1. In3GaTeSe3 (R3m), -2.4% uniaxial strain along [11-20], other dimensions held: rev-vdW-DF2 E(ε) − E(0) 3.605 meV per atom, uniaxial stress (tension positive) -1.562 GPa
2. SnGeSeTe (R3m), +2% uniaxial strain along [0001]: rSCAN computed band gap E_g 0.22 eV
3. NbS (P-6m2), -0.75% uniaxial strain along [1-100]: PBEsol+DMFT maximum long-time d-shell magnetic moment in the paramagnetic phase 0.116 μ_B, maximum short-time (τ = 0) d-shell moment 1.718 μ_B, effective mass enhancement 1.116
4. Cu4CdSi2S7 (C2): DFT (PBEsol) electron band mass 0.18 m₀
5. Fe3Pt (Cmmm), on the lattice of Fe3Ni: SCAN magnetization M 1.97 μB/atom; vs experiment: unstrained Fe3Pt (Cu3Au (L1_2) type, ordered, Pm-3m): saturation moment per atom 2.2 μB (extrapolated to 0 K, magnetization)
6. Ga3Al2As5 (I-4m2), +2% biaxial strain in the (001) plane: r2SCAN meta-GGA average volume per atom 23.3 Å³/atom
7. IrRhZnAl (P-43m): rev-vdW-DF2 computed band gap E_g 0.00 eV
8. MgZrCu4 (F-43m): revTPSS D(E) averaged from about 0.2 eV below to about 0.2 eV above E_F 0.439 states/eV per atom
9. CoFe3N4 (Pmm2): r2SCAN meta-GGA density ρ 6.291 g/cm³, mean NN distance 1.812 Å
10. Hf4TiSSe9 (P3m1): SG4 (remark: doubtful: it includes the strain energy of another functional's geometry) formation enthalpy -1.26 eV atom⁻¹
11. CrAu5As (P4/mmm): WC (remark: not the ground state) D(E) averaged from about 0.2 eV below to about 0.2 eV above E_F 0.507 states/eV per atom, electron spin polarization in an energy window around E_F 16.47 %, maximum local spin moment 3.633 μ_B
12. Ru4Cu2NiAl7 (C2/m): DFT (PBEsol) formation enthalpy -0.57 eV atom⁻¹
13. Sc2InSe (P63/mmc): PET-OMat-S (machine-learned potential) lowest zone-centre optic mode frequency (negative when imaginary) 54.12 cm^-1
14. Co2Ni3Al4 (Pmmm): DFT (PBEsol) D(E) averaged from about 0.2 eV below to about 0.2 eV above E_F 0.968 states/eV per atom, electron spin polarization in an energy window around E_F -56.97 %, maximum local spin moment 1.582 μ_B
15. Au2AsPS8 (P-4): vdW-DF-cx electron band mass 1.25 m₀
16. Pd3Al (Pm-3m), on the lattice of Pd3Sn: BEEF-vdW bulk modulus K 83 GPa
17. W2Re2S5Te3 (P3m1): SCAN+rVV10 formation enthalpy -0.37 eV atom⁻¹
18. CrMn2AlB4 (Pmmm): HSE06 hybrid DFT D(E) averaged from about 0.2 eV below to about 0.2 eV above E_F 0.193 states/eV per atom, Hill shear modulus 216.4 GPa, Hill Young's modulus E_H 519.3 GPa, Poisson's ratio (Voigt–Reuss–Hill average) 0.200, isotropic aggregate V_P 9.877 km/s, isotropic aggregate V_S 6.050 km/s
19. LaYO3 (P-6m2), +1.6% biaxial strain in the (0001) plane: r2SCAN meta-GGA average volume per atom 21.2 Å³/atom
20. C6H8N8O8 (C2/m), at 3 GPa: HSE06+D3 electron band mass 1.31 m₀
21. Ta2WAl (P4/mmm): r2SCAN meta-GGA bulk modulus K 208 GPa
22. Hf6P3Se4S2 (C2/m): rev-vdW-DF2 formation enthalpy -1.41 eV atom⁻¹
23. CH3N3O2S (P-1), +3% uniaxial strain along [001], other dimensions held: rVV10 E(ε) − E(0) 0.629 meV per atom, uniaxial stress (tension positive) 0.560 GPa
24. B6PAs3Sb2 (P3m1): r2SCAN meta-GGA hole effective mass (harmonic mean over directions) 0.278 m₀, Hill shear modulus 117.7 GPa, Hill Young's modulus E_H 270.7 GPa, C11 292.9 GPa, C12 50.07 GPa
25. Ti8FeCo3In4 (P1): PET-OMAD-S (machine-learned potential) average volume per atom 16.2 Å³/atom
26. LiLaO2 (P4/nmm), on the lattice of LiYO2: mBEEF computed band gap E_g 1.60 eV
27. La3Co2Sn7 (Cmmm): TM (remark: doubtful: it includes the strain energy of another functional's geometry) formation enthalpy -0.71 eV atom⁻¹
28. BaBe2ZnB2O6F2 (P-3), at 4 GPa: HSE06 hybrid DFT average volume per atom 9.7 Å³/atom
29. brannerite-type ZnV2O6, -3% biaxial strain in the (010) plane: DFT (PBEsol) (remark: doubtful) electron band mass 2.75 m₀
30. GdYP2 (R-3m), +1.2% biaxial strain in the (0001) plane: DFT (PBEsol) lattice strain Δd/d_0 of the (0001) planes -0.958 %
31. Hf3CdHg2Ga6 (C2/m), at 6 GPa: r2SCAN meta-GGA D(E) averaged from about 0.4 eV below to about 0.4 eV above E_F 0.285 states/eV per atom
32. L21 Ni2MnGa: SevenNet-0 (machine-learned potential) average volume per atom 12.2 Å³/atom